Calculated properties

Q: What does r2SCAN give for the La-Ni-Sn compound LaNi2Sn2 (space group No. 139) (NSP calculation)?
A: The formation enthalpy is -0.54 eV/atom.

Task: estimate the r2SCAN result for YbIr2 (space group Fd-3m).
Answer: formation enthalpy -0.73 eV/atom

Q: What does r2SCAN give for magnesium nickel chromium oxide (MgNiCrO4) (space group No. 74)?
A: The formation enthalpy is -2.13 eV/atom.

Q: What does r2SCAN+rVV10 give for the K-Hg-Bi compound KHgBi (space group No. 187)?
A: The formation enthalpy is -0.33 eV/atom.